First-principles data

| formula | symmetry | case | method | remark | result |
|---|---|---|---|---|---|
| the gas-phase dissociation CH2SiH3⁺ (rearranged) → SiH3 + CH2⁺ | - | parent molecule: silylmethyl radical | ωB97M-V//ωB97X-D3(BJ) | not checked against measurements | dissociation energy at 0 K 7.64 eV |
| breaking of the Si–O bond in the SiO$_{2}$ model compound Si(OH)$_{3}$-OSi(OH)$_{3}$ by the HO$_{2}$⁻ ion (its O–O bond remaining unbroken) under aqueous conditions | - | associative pathway, 3 additional explicit waters, etchant concentration 1 mol/L | ωB97M-V/C-PCM//B3LYP-D4 | this method missed its lab check | Gibbs energy of the reactant complex relative to the separated reactants (25 °C) -31.3 kJ/mol; Gibbs energy of the first transition state relative to the separated reactants (Si-O forms and H transfer, 25 °C) 6.7 kJ/mol; Gibbs energy of the intermediate relative to the separated reactants (adduct, 25 °C) -12.5 kJ/mol; Gibbs energy of the second transition state relative to the separated reactants (Si-O breaks, 25 °C) 27.1 kJ/mol; Gibbs energy of the product complex relative to the separated reactants (25 °C) -4.7 kJ/mol |
| gas-phase dissociative electron attachment e⁻ + AlMe3(py) → AlMe2(py) + CH3⁻ | - | py: pyridine | ωB97M-V//ωB97X-D3(BJ) | not checked against measurements | thermochemical threshold energy at 0 K 3.08 eV |
| isolated neutral Li–S atom pair | - | lowest-energy electronic solution found, interaction potential in units of the bare nucleus–nucleus Coulomb energy | scalar-relativistic r2SCAN | not checked against measurements | screening function (0.6 Å apart) 0.0800; screening function (0.7 Å apart) 0.0567; screening function (0.8 Å apart) 0.0419; screening function (0.9 Å apart) 0.0321; screening function (1 Å apart) 0.0247; screening function (1.1 Å apart) 0.0181 |
| third intermediate in the aqueous cleavage of the Si-N bond of Si(NH2)3-NHSiH3 (a cluster model of silicon nitride) by water (helped by NH4⁺) | - | 3 further explicit waters, etchant at 1 mol/L, associative path; at this point: adduct | B3LYP-D4/C-PCM | - | Si-N distance (bond to the leaving group) 1.748 Å; Si-O distance (new bond) 1.614 Å; angle between the new bond and the bond to the leaving group 117 degrees |
| transition state for gas-phase ligand exchange between PtCl2(CO)2 and Zn(C2H5)2 to give Pt(C2H5)Cl(CO)2 and Zn(C2H5)Cl | - | via the spin-singlet route | ωB97X-D3(BJ) | - | Pt-Cl distance (breaking bond) 2.44 Å; Pt-Cl Mayer bond order (breaking bond) 0.52; Zn-C distance (breaking bond) 2.11 Å; Zn-C Mayer bond order (breaking bond) 0.69; Pt-C distance (forming bond) 2.58 Å; Pt-C Mayer bond order (forming bond) 0.18 |
| Y3Os | Pnma | r2SCAN structure, axes c < a < b | r2SCAN + Boltzmann transport with a constant mean free path | not checked against measurements | transverse orbital magnetoresistance Δρ/ρ (averaged over three axes, with field times mean free path at 100 T nm) 3.9 %; transverse orbital magnetoresistance Δρ/ρ (averaged over three axes, with field times mean free path at 1000 T nm) 88 %; longitudinal orbital magnetoresistance Δρ/ρ (averaged over three axes, with field times mean free path at 100 T nm) 2.5 %; longitudinal orbital magnetoresistance Δρ/ρ (averaged over three axes, with field times mean free path at 1000 T nm) 43 % |
| gas-phase ligand exchange between AlF$_{3}$ and SiH$_{2}$I$_{2}$ to form AlF$_{2}$I and SiH$_{2}$FI | - | - | CCSD(T)//ωB97X-D3(BJ) | not checked against measurements; its basis overbinds saddles with such heavy atoms, so the barrier is probably too low | activation enthalpy at 298 K (from separated reactants, singlet path) -1.8 kJ/mol |
| isolated neutral Br–Pd atom pair | - | lowest-energy electronic solution found, interaction potential in units of the bare nucleus–nucleus Coulomb energy | scalar-relativistic r2SCAN | not checked against measurements | screening function (0.3 Å apart) 0.127; screening function (0.35 Å apart) 0.0996; screening function (0.4 Å apart) 0.0805; screening function (0.45 Å apart) 0.0644; screening function (0.5 Å apart) 0.0509; screening function (0.6 Å apart) 0.0336 |
| adsorbed MoOCl$_{3}$ on Si-terminated tetragonal MoSi$_{2}$(112) | - | - | optB88-vdW//rev-vdW-DF2 | the same calculation in rev-vdW-DF2 missed its lab check on binding energies; some starts fell apart, so it may be short-lived | harmonic free energy of adsorption at 10 Pa (200 °C) -1.54 eV; harmonic free energy of adsorption at 10 Pa (300 °C) -1.23 eV; harmonic free energy of adsorption at 10 Pa (400 °C) -0.93 eV |
| gaseous Ru(MeCp)(NH2)⁺ | - | doublet, cation of: amido(methylcyclopentadienyl)ruthenium | ωB97X-D3(BJ) | - | zero-point energy 3.809 eV |
| diamond cubic Si | Fd-3m | substitutional cadmium atom, net charge 0, S = 1 spin state, roughly trigonal (C_3v) | r2SCAN on HSE06 geometries | the ground state is unsure | net spin on all the Cd atoms 0.22 electrons; net spin on all the Si atoms 1.78 electrons |
| bare TiN(100) | - | reaction MoO2Cl2 → MoO2Cl* + Cl* at a full inhibitor layer of benzenethiol (bound by PhSH → C6H5S* + ½ H2; 2.8 per nm²), 1.78 nm² cell | r2SCAN+rVV10 | not checked against measurements; the inhibitors move aside, over an unknown barrier | reaction energy (from the separated reactants to the adsorbed products) -2.56 eV |
| the gas-phase dissociation SiH2FI → SiH2F + I | - | - | CCSD(T)//ωB97X-D3(BJ) | not checked against measurements | bond dissociation energy at 0 K 3.25 eV |
| a-HfO$_{2}$ (6.7 OH/nm²) | - | reaction Hf(NMe2)4 → HfC8H24N4(H)* (in which the surface's O-H bond parts, with what it took from the surface in brackets; Hf(NMe2)4 = tetrakis(dimethylamido)hafnium) at a full inhibitor layer of acetylacetone (enol) (bound by Hacac + OH* → C5H7O2* + H2O; 3.3 per nm²), less one molecule per cell,, in-plane cell area 1.19 nm², pressure of the gas 10 Pa | transition-state theory on rev-vdW-DF2//r2SCAN+rVV10 | not checked against measurements; from a constrained structure, not a true saddle; one patch of a glass that a learned potential made; the top may be a constrained point on the way into the layer; with estimated vibrations | Arrhenius activation energy of the reaction from the adsorbed state (250 °C) 0.56 eV; log10 of the rate constant of the reaction from the adsorbed state in s⁻¹ (250 °C) 3.4; log10 of the reverse rate constant in s⁻¹ (250 °C) 11.4; log10 of the forward rate per site in s⁻¹, ignoring the reverse reaction (250 °C) -6.7 |
| SiH3(NMe2) adsorbed on hydroxylated bixbyite In2O3(111), with 3.4 bridging OH per nm² | - | not dissociated, surface concentration 0.56E14 cm-2 | HSE06-D3//r2SCAN+rVV10 | not checked against measurements; a bond of the surface opens | adsorption energy (negative if bound) -1.63 eV |